DFT results

- (0001) surface of ruthenium, initially bare, with 4.0 chlorine atoms added per square nanometer, recoil ejection of RuCl from the surface, kick along the outward normal to the group fragment of 1 Ru and 1 Cl as a whole with ligands that it shared with its neighbours, which has 9 Ru-Ru and 2 Cl-Ru bonds to the surface and whose Ru lies 1.95 Å below the highest atom, 0.76 nm² cell at 0 K, one trajectory after a recoil of 9.425 eV: r2SCAN molecular dynamics magnetic moment within the fragment of 1 Ru and 1 Cl's atomic spheres (at 154.68 fs) 3.17 μB, magnetic moment within the fragment of 1 Ru and 1 Cl's atomic spheres (at 199.32 fs) 3.03 μB, magnetic moment within the fragment of 1 Ru and 1 Cl's atomic spheres (at 257.37 fs) 2.89 μB